[anisotropic Eliashberg theory in r2SCAN] Tc7Ni [P-6m2], spin-orbit: if heavy: anisotropic Eliashberg T_c (r2SCAN, with any spin-orbit correction) = 12.9 K
[anisotropic Eliashberg theory in r2SCAN] LiPdH3 [R-3c], spin-orbit: if heavy: anisotropic Eliashberg T_c (r2SCAN, with any spin-orbit correction) = 4.9 K
[anisotropic Eliashberg theory in r2SCAN] Sc6O5 [C2/m], spin-orbit: if heavy: anisotropic Eliashberg T_c (r2SCAN, with any spin-orbit correction) = 9.2 K
[anisotropic Eliashberg theory in r2SCAN] body-centered cubic niobium: anisotropic Eliashberg T_c (r2SCAN, with any spin-orbit correction) = 16.8 K
[anisotropic Eliashberg theory in r2SCAN] VB3 [R-3m], spin-orbit: if heavy: anisotropic Eliashberg T_c (r2SCAN, with any spin-orbit correction) = 4.8 K
[anisotropic Eliashberg theory in r2SCAN] Ti3Ru3AsP2 [P-62m], spin-orbit: if heavy: anisotropic Eliashberg T_c (r2SCAN, with any spin-orbit correction) = 11.4 K
[anisotropic Eliashberg theory in r2SCAN] Rh2B [P63/mmc], spin-orbit: if heavy: anisotropic Eliashberg T_c (r2SCAN, with any spin-orbit correction) = 1.6 K
[anisotropic Eliashberg theory in r2SCAN] ScAsS [P3m1], spin-orbit: if heavy: anisotropic Eliashberg T_c (r2SCAN, with any spin-orbit correction) = 0.6 K
[anisotropic Eliashberg theory in r2SCAN] Zr8Tc [R-3], spin-orbit: if heavy: anisotropic Eliashberg T_c (r2SCAN, with any spin-orbit correction) = 10.8 K
[anisotropic Eliashberg theory in r2SCAN] ordered Ba0.5Ca0.5Si2 [I-4m2], spin-orbit: if heavy: anisotropic Eliashberg T_c (r2SCAN, with any spin-orbit correction) = 0.7 K
[anisotropic Eliashberg theory in r2SCAN] Nb3VB8 [P6/mmm], spin-orbit: if heavy: anisotropic Eliashberg T_c (r2SCAN, with any spin-orbit correction) = 9.9 K
[anisotropic Eliashberg theory in r2SCAN] Ca4ZnSi7 [C2]: anisotropic Eliashberg T_c (r2SCAN, with any spin-orbit correction) = 0.4 K